PBEsol run on barium strontium niobium oxide BaSr4Nb4O15 in No. 156 (remark: doubtful: the cell and its end members may not have kept one structure) finished: energy of mixing from Ba5Nb4O15 and Sr5Nb4O15 in the P-3m1 structure = -0.918 meV/atom